Task: estimate the HSE06 result for the (101) surface of CsNaMoO4·2H2O [P212121] (ending in O over Cs, from the bulk band edges).
Answer: conduction band minimum below the vacuum level 0.98 eV

Task: estimate the HSE06 result for the (110) orthorhombic SiSe₂ surface (Se termination above Se and 2 Si, from the bulk band edges).
Answer: conduction band minimum below the vacuum level 3.57 eV